At the LAK ΔSCF on r²SCAN geometries level, an In atom (neighbours O at 2.01, 2.07, 2.08 and 2.58 Å; H at 1.89 Å; nearest metal Ga at 3.07 Å; 1.89 Å from the defect) at an O vacancy holding one H (charge +1; as H on metal; the missing O was bonded to 2 In and 2 Zn; nearest metals In at 2.0 Å, Zn at 2.2 Å, In at 2.3 Å, Zn at 2.6 Å and In at 3.4 Å) in amorphous In-Ga-Zn-O (In:Ga:Zn = 4:2:3) (remark: not checked against measurements; a learned potential made the glass; without the cell's charged background, about 0.2 eV higher per unit of positive charge) shows a ΔE_B(In 3d) with respect to the pristine-film In average of 0.46 eV.
According to r2SCAN, hexagonal ZnO (zinc oxide) (P6₃mc) (B4 structure, fully relaxed (pure) shear in the (11-22)[-1-123] system) has a stored elastic energy under 21% shear deformation of 69.5 meV per atom, a stored elastic energy under 24.5% shear deformation of 90.4 meV per atom, a stored elastic energy under 26.2% shear deformation of 100.8 meV per atom and a stored elastic energy under 28% shear deformation of 111.0 meV per atom.
According to transition-state theory on optB88-vdW//r²SCAN+rVV10, bis(ethylbenzene)molybdenum adsorbed on a full inhibitor layer of aniline (bound by aniline → C6H6N* + ½ H2; 2.0 per nm²) on bare W(110) (1.48 nm² cell, gas at 10 Pa) (remark: not checked against measurements; a structure isn't fully relaxed; with estimated vibrations) has a log10 of the equilibrium site occupancy (fraction of sites) by the intact molecule at 250 °C, neglecting reactions of -2.9.
According to rev-vdW-DF2//r²SCAN+rVV10, Ge(100)-(2×1) with one H on each dimer atom and adsorbed TiCl₄ (molecular adsorption, coverage 0.78 nm⁻²) (remark: not checked against measurements) has an adsorption energy (negative if bound) of -0.36 eV.
At the rev-vdW-DF2//r²SCAN+rVV10 level, the reaction [C6H4N3]* + Ru(EtCp)2 → EtCp* + [C6H4N3]Ru(EtCp) (Ru(EtCp)2 = bis(ethylcyclopentadienyl)ruthenium) at a full inhibitor layer of benzotriazole (bound by benzotriazole + OH* → C6H4N3* + H2O; 2.1 per nm²), less one molecule per cell, on amorphous SiO₂ with 4.1 OH/nm² (1.45 nm² of surface per supercell) (remark: not checked against measurements; one patch of a glass that a learned potential made; the reference layer relaxed to a lower form; the slab has a lower form) shows an E(adsorbed products) − E(separated reactants) of 1.80 eV.
At the CCSD(T)//ωB97X-D3(BJ) level, the gas-phase dissociative ionization e⁻ + InMe2(OH) → InMe2⁺ + OH + 2 e⁻ (remark: not checked against measurements) shows a 0 K thermochemical threshold energy of 9.90 eV.
According to r2SCAN, an O atom (bonded to 1 In, 1 Ga and 1 Zn; to 1 Ga and 2 Zn without the defect; 3.00 Å from the defect) at an O vacancy holding one H (charge +1; as H on metal; the missing O was bonded to 1 Ga and 2 Zn; nearest metals Zn at 1.9 Å, Zn at 2.1 Å, Ga at 2.1 Å, Zn at 2.8 Å and In at 3.3 Å) in amorphous InGaZnO₄ (remark: not checked against measurements; a learned potential made the glass; includes a lasting rearrangement of the glass; without the cell's charged background, about 0.2 eV higher per unit of positive charge; with the core hole its sign may differ) has a ΔE_B(O 1s, initial state) with respect to the pristine-film O average of -0.42 eV and an initial-state O 1s core-level binding energy shift relative to the same atom in the defect-free structure of -0.01 eV.
At the PBE0-D3(BJ)/SMD//B3LYP-D4 level, Ge–Si scission in SiGe by F⁻(aq) with NH₄⁺(aq) (cluster model: GeH₂(SiH₃)-SiH₃) (1 M pre-complexed etchant, +3 explicit H2O, direct reaction, no adduct formed) (remark: this method missed its lab check) shows a free energy of the pre-reaction complex with respect to the isolated reactants at 25 °C of 28.6 kJ mol⁻¹, a Gibbs energy of the first transition state relative to the separated reactants (Ge-F forms, Ge-O forms and Ge-Si breaks, 25 °C) of 175.8 kJ/mol, a ΔG(separated reactants → intermediate) at 25 °C, with the bond cleaved and a new substituent on the central atom of 174.9 kJ mol⁻¹, a ΔG‡(TS2, H transfer) measured from the separated reactants at 25 °C of 172.8 kJ mol⁻¹ and a Gibbs free energy change from the separated reactants to the product complex at 25 °C of 73.3 kJ mol⁻¹.